DFT results

With r2SCAN+rVV10, we obtain for Bi2Se2Cl7 (space group P4/n, No. 85) an electron mass (in the ab plane) of 12 m_e and an electron mass (along c) of 41 m_e.

Calculations on Ni2VS4 (space group Imma, No. 74) with DFT (r2SCAN) yield a net magnetic moment of 0.16 μB per atom.

Calculations on UOCl4 (space group I4/m, No. 87) with r2SCAN+rVV10 yield a formation energy of -2.11 eV per atom.

With DFT (r2SCAN), we obtain for ZrTaRu2 (space group P4/mmm) a formation energy of -0.53 eV per atom.

Calculations on SrBiCuS3 (space group Cmcm, No. 63) with DFT (r2SCAN) yield a formation energy of -1.05 eV per atom.

With DFT (r2SCAN), we obtain for SrEu2Ti2O7 (space group I4/mmm, No. 139) a mean electron effective mass of 2.20 electron masses.

Calculations on Ba3Rh7In2 (space group R-3m, No. 166) with DFT (r2SCAN) yield a colour CIELAB (L*) of 80, a colour CIELAB (a*) of 0.00, a colour CIELAB (b*) of 5 and a colour CIELAB (C*) of 5.

With r2SCAN+U, we obtain for TbCu3Fe4O12 (space group Im-3) a field gradient Vzz (Tb) of 0.00 ×10²¹ V/m², a field gradient Vzz (Cu) of -13.0 ×10²¹ V/m², a field gradient's asymmetry (Cu) of 0.31, a quadrupole coupling size (Cu) of 69.0 MHz, a highest NQR line (Cu) of 35.0 MHz and a field gradient Vzz (Fe) of -0.95 ×10²¹ V/m².

With r2SCAN shifted to the HSE06 gap, we obtain for Y4Zr3O12 (space group P1) an onset of direct absorption at 1 per μm of 6.09 eV, a calculated onset above band gap of 0.14 eV, an onset of direct absorption at 10 per μm of 6.18 eV, a direct absorption at 589 nm of 0.00 per μm and an efficiency of an ideal solar cell 0.5 μm thick by direct absorption of 0.0 %.

Calculations on TbPtGe (space group Pnma, No. 62) with DFT (r2SCAN) yield a shear modulus of 59.9 GPa, a Young's modulus of 156 GPa, a Poisson ratio of 0.30, a density of 12.1 g/cm³, a hydrostatic bulk modulus of 130 GPa and a universal anisotropy index of 0.28.

With r2SCAN shifted to the HSE06 gap, we obtain for YCuSnSe2S (space group Cmcm, No. 63) a calculated onset above band gap of 0.23 eV, an onset of direct absorption at 10 per μm of 2.56 eV, a direct absorption at 589 nm of 0.00 per μm and an efficiency of an ideal solar cell 0.5 μm thick by direct absorption of 15.6 %.

With r2SCAN + SOC, we obtain for AgGaSiSe4 (space group I-4, No. 82) a valence spin splitting of 22 meV and a conduction spin splitting of 0.00 meV.